DFT results

Task: estimate the MACE-MPA-0 (machine-learned potential) result for tetragonal LuYAl₂O₆ (space group P4/mmm, tetragonal) (at a pressure of 4 GPa).
Answer: mean atomic volume 9.8 Å³ per atom

Q: What does optB88-vdW give for Ga2Al2PAs3 (space group P-4m2) (-1% biaxial strain in the (001) plane)?
A: The orientationally averaged effective hole mass (harmonic average) is 0.194 m₀.

Q: What does SevenNet-0 (machine-learned potential) give for LaLuO<sub>3</sub> (space group #156) (-1.6% biaxial strain in the (0001) plane) (remark: without LO-TO splitting)?
A: The maximum zone-center phonon frequency (no LO-TO splitting) is 519 cm-1.

Task: estimate the r2SCAN+rVV10 result for Ba<sub>2</sub>ZrTiO<sub>6</sub> (space group #123).
Answer: mean atomic volume 13.7 Å³ per atom

Task: estimate the PBEsol result for SnGeSi<sub>10</sub> (space group #8) (+2.4% biaxial strain in the (001) plane, other dimensions held).
Answer: ⟨d<sub>NN</sub>⟩ 2.408 Å, shortest Si–neighbor distance in the first coordination shell 2.365 Å and first-shell Si bond distance (max.) 2.583 Å

Q: What does BLYP give for VNbCB (space group R3m) (remark: doubtful: it includes the strain energy of another functional's geometry)?
A: The enthalpy of formation is -0.49 eV per atom.

Task: estimate the PBE result for HfZrO4 (space group Pc) (+0.75% biaxial strain in the (010) plane).
Answer: electron band mass 1.99 m₀

Task: estimate the PBE result for AuCu<sub>2</sub> (space group #164).
Answer: DOS near E<sub>F</sub> (about ±0.2 eV) 0.298 states/eV per atom and avg. Fermi velocity v<sub>F</sub> 10.65 10⁵ m/s